crystal & symmetry & case & theory & remark & result \\
\hline
NiSi & Pnma & Pt-N pair (Pt on Ni's site and N off-centre on a vacant Ni site), MnP type structure, 96-site supercell, 3.56 Å apart, on lattice sites 3.85 Å apart, sharing 1 host neighbour, N beside 3 Si and 1 Ni & RPBE on rescaled r2SCAN geometries & not checked against measurements; may include binding to the vacancy beside N & binding energy (positive if they attract) 0.052 eV \\
GaN & - & nitrogen–scandium defect pair (N$_{i}$–Sc$_{Ga}$), charge +2, Cs symmetry, local vibrational mode: the 2nd highest of 3, in a phonon gap & r2SCAN & its lab check passed, but had no case like this & harmonic wavenumber 464 cm-1; harmonic wavenumber (¹⁵N in place of ¹⁴N at the defect's N) 456 cm-1; harmonic wavenumber (¹⁵N in place of ¹⁴N at an N 1.18 Å from the defect's N) 458 cm-1 \\
otherwise pristine GaP(110) surface & - & reaction PH3(g) + Cl* → PH2* + HCl(g) (exchange with a surface group; the molecule's H atom bonds to the surface group's Cl atom, and the rest of the molecule stays on the surface) at a surface Ga atom, a neighbouring P bears H, 1.25 nm² cell & r2SCAN+rVV10 & the saddle may be that of another motion; so low a frequency is only rough & lower bound on the transition state's imaginary frequency 41 cm-1 \\
adsorbate-free W(110) & - & C atom (bonded to 3 F and C) of intact adsorbed CF3COOH, coverage 0.88 per nm² & r2SCAN on r2SCAN+rVV10 geometries & - & Bader charge of C (ground state) 1.86 e; Bader charge of C (with the core hole, counting its charge) 0.85 e; adsorbate's gain of Bader electrons with the core hole (which overstates the charge transfer) 0.50 \\
bare TiN(100) & - & ordered monolayer of the sulfonic acid C10H5F17O3S (R-SO3H → RSO3* + ½ H2, R = 1H,1H,2H,2H-perfluorodecyl), 2.8 molecules per nm², 1 per cell & BEEF-vdW on rev-vdW-DF2 geometries & this kind of calculation missed its lab check; such changes were mostly too negative & change in work function on coating 1.62 eV \\
hydroxylated α-cristobalite SiO$_2$(101) (single silanols, 4.9 OH/nm²) & - & Cu atom (in CHCuO2; bonded to 2 O and C, and to 2 O of the surface) of the adsorbed product of the step O-Cu(hfac)* + HCOOH → O-Cu(O2CH)* + Hhfac (earlier: Cu(hfac)2 binds at O-H and loses hfac as Hhfac), coverage 0.61 per nm² & HSE06 ΔSCF on r2SCAN+rVV10 geometries & its lab check passed, but had no case like this; its calibration, in a metal, may not carry over; the product may have lower forms; less sure, as electrons probably drifted into a level that the hole pulls down; about the mean of a spin-split line; less sure for a transition metal in a compound & core-level Cu 2p3/2 binding energy (from the vacuum level of the adsorbate-free surface, calibrated to one measured line) 940.70 eV \\
interstitial H near the interface of Al2SiO5 on GaN(0001) & - & 2.8 Å into the amorphous Al2SiO5 from interface 2, the N face, (000-1), of GaN against Al2SiO5, bonded to 1 O at charge +1, bonded to 1 Al at charge -1, Fermi level at the VBM of GaN, against H2 molecules & HSE06 & one site in one model; not converged with the cell's size; not checked against measurements & formation energy (charge -1) 3.90 eV \\
SiH$_3$Cl* → SiH$_2$Cl* + H* on Si-terminated C54-TiSi$_2$(111) with 15.4 F/nm² preadsorbed & - & 1.36 nm² cell & harmonic transition-state theory on r2SCAN+rVV10//rev-vdW-DF2 & the same calculation in rev-vdW-DF2 missed its lab check on clean surfaces' barriers; the layer has a lower arrangement that the search missed; the barrier may be too high, as the path starts above the reactants' lowest state; the surface itself rearranges; counts from the reactant's rearranged layer; the top may be too high, as its layer is in a higher form than the reactant's; may include a further rebuilding of the surface & log10 of the reaction probability per collision from the gas (300 °C, if the layer doesn't block it) -21.6 \\
SiHBr* on Si-terminated Mo$_5$Si$_3$(110) & - & - & rev-vdW-DF2 & - & shortest bond from adsorbate Si to surface Mo 2.51 Å; Si-H bond length within the adsorbate 1.50 Å; Si-Br bond length within the adsorbate 2.29 Å \\
amorphous InGaZnO_x (In/Ga/Zn molar ratio 3/2/1) & - & In atom (bonded to 5 O; 3.59 Å from the defect) at interstitial H (charge +1; as a hydroxyl; nearest metals Ga at 2.4 Å, In at 2.5 Å, In at 2.8 Å, In at 2.9 Å and In at 3.0 Å) & r2SCAN & such values missed their lab check, which had only other elements; a learned potential made the glass & quadrupole coupling C_Q of ¹¹⁵In 246 MHz; field-gradient asymmetry η 0.55 \\
amorphous InGaZnO_x (In/Ga/Zn molar ratio 3/1/1) & - & In atom (bonded to 6 O; 3.66 Å from the defect) at an O vacancy (charge 0; the missing O was bonded to 2 In and 1 Ga; nearest metals In at 1.4 Å, Ga at 1.8 Å, In at 2.9 Å, In at 3.3 Å and Zn at 3.5 Å) & LAK on r2SCAN geometries & such values missed their lab check, which had only other elements; a learned potential made the glass; includes a lasting rearrangement of the glass & quadrupole coupling C_Q of ¹¹⁵In -161 MHz \\
Ru(acac)2(CO)2 adsorbed on Ru(10-11) & - & acac: acetylacetonate & rev-vdW-DF2 & - & shortest bond from adsorbate Ru to surface Ru 2.73 Å; shortest bond from adsorbate C to surface Ru 1.97 Å; shortest bond from adsorbate H to surface Ru 1.90 Å; shortest bond from adsorbate O to surface Ru 2.03 Å; longest C-H bond length within the adsorbate 1.17 Å; longest C-C bond length within the adsorbate 1.52 Å \\